DFT results

## Mn3PbN [Pm-3m]
r²SCAN results
ΔHf: -0.22 eV/atom

## LaAg2In [Fm-3m]
r²SCAN results
ΔHf: -0.40 eV/atom